Within r2SCAN meta-GGA, NaBrCl2 (R-3m) is found to have a static permittivity of 8.
Experiment gives Ca3Ti2O7 (Cmc21) a static permittivity of 46 (ceramic, microwave frequency). Ruddlesden-Popper Ca3Ti2O7 was studied in r2SCAN meta-GGA, where its static permittivity equals 74.
Within r2SCAN meta-GGA, Na3NbO4 (Pmn2_1) is found to have a static permittivity of 5.
Within r2SCAN meta-GGA, BeB2S4 (Pc) is found to have a static permittivity of 7.
Within r2SCAN meta-GGA, LiV2ReO9 (P2) is found to have a static permittivity of 8.
KCl2F (P-6m2) was studied in HSE06 hybrid DFT, where its static permittivity equals 18.
Within r2SCAN meta-GGA, SrCaZr2O6 (P2_1/m) is found to have a static permittivity of 39.
Within r2SCAN meta-GGA, BeB2Se4 (P42/m) is found to have a static permittivity of 5.
AgAlI4 (Cmcm) was studied in r2SCAN+rVV10, where its static permittivity equals 8.
As measured, La2Ti2O7 (P21) has a static permittivity of 46 (perovskite layer, ceramic, 298 K, textured, free (unclamped)). monoclinic La2Ti2O7 was studied in r2SCAN meta-GGA, where its static permittivity equals 62.
KBaP (P-62m) was studied in r2SCAN meta-GGA, where its static permittivity equals 37.
Within r2SCAN+rVV10, ZnCrO4 (Cmcm) is found to have a static permittivity of 10.
Within r2SCAN+rVV10, IrBr3 (C2/m) is found to have a static permittivity of 6.
Within r2SCAN+rVV10, RbTl2Cr3O12 (C2/m) is found to have a static permittivity of 10.
RbAsF6 (R-3) was studied in r2SCAN+rVV10, where its static permittivity equals 4.
Within HSE06 hybrid DFT, NaLuO2 (R-3m) is found to have a static permittivity of 13.
Within r2SCAN+rVV10, RbNa2Au3P2 (R-3m) is found to have a static permittivity of 19.
Within r2SCAN+rVV10, ZrSeS2 (P2_1/m) is found to have a static permittivity of 12.
Within r2SCAN+rVV10, ScNiP (F-43m) is found to have a static permittivity of 19.
Within r2SCAN meta-GGA, BiGeSbO6 (P312) is found to have a static permittivity of 25.
Tl2AcAgTe3 (R3m) was studied in r2SCAN+rVV10, where its static permittivity equals 19.
Li2PbO3 (C2/m) was studied in r2SCAN meta-GGA, where its static permittivity equals 39.
Within r2SCAN meta-GGA, Ag3Co(CN)6 (P-31m) is found to have a static permittivity of 4.
Li4BN2Cl (P4/mmm) was studied in r2SCAN meta-GGA, where its static permittivity equals 6.
Within HSE06 hybrid DFT, half-Heusler LiCdSb is found to have a static permittivity of 27.
KI2O5F (P21) was studied in r2SCAN+rVV10, where its static permittivity equals 9.
Within r2SCAN meta-GGA, RbTaF6 (R-3) is found to have a static permittivity of 6.
BaAlH5 (Pna2_1) was studied in r2SCAN meta-GGA, where its static permittivity equals 15.
NaPbP (P63mc) was studied in r2SCAN+rVV10, where its static permittivity equals 15.
As measured, Hf0.5Zr0.5O2 (alloy, mixed orthorhombic/tetragonal) has a static permittivity of 36 (298 K, 10 nm ALD film, oxygen-rich (10 s ozone dose), 1 kHz, zero bias, small-signal capacitance). Within r2SCAN meta-GGA, HfZrO4 (Pc) is found to have a static permittivity of 24.
PdPtP4 (P2_1/c) was studied in r2SCAN+rVV10, where its static permittivity equals 25.
ZnThN2 (R-3m) was studied in r2SCAN+rVV10, where its static permittivity equals 16.